Task: estimate the DFT-r2SCAN result for Hf2InC (R-3m).
Answer: D_calc 11.43 g/cm³, ⟨dNN⟩ 2.484 Å, cell length a 3.314 Å, unit-cell parameter c 22.16 Å and smallest separation between any indium atom and another atom 3.127 Å
When Hf2InC (P63/mmc) is measured, the density is 11.57 g/cm³ (theoretical density from lattice parameters).

Q: What does DFT-r2SCAN give for ordered Rb0.5Na0.5CaP (P4mm)?
A: The D_calc is 2.248 g/cm³, the ⟨dNN⟩ is 2.927 Å, the cell length a is 5.032 Å, the unit-cell parameter c is 7.307 Å and the average distance from the Ca site to its 4 nearest neighbors is 2.873 Å.

Q: What does HSE06+D3 give for ordered InSe0.5S0.5 (P3m1)?
A: The D_calc is 4.969 g/cm³, the ⟨dNN⟩ is 2.578 Å, the cell length a is 3.950 Å, the unit-cell parameter c is 16.85 Å and the average distance from the In site to its 4 nearest neighbors is 2.631 Å.

Q: What does DFT-r2SCAN give for LaPdAs (I41md)?
A: The D_calc is 7.787 g/cm³, the ⟨dNN⟩ is 2.736 Å, the cell length a is 4.224 Å, the unit-cell parameter c is 15.31 Å and the average distance from the Pd site to its 3 nearest neighbors is 2.496 Å.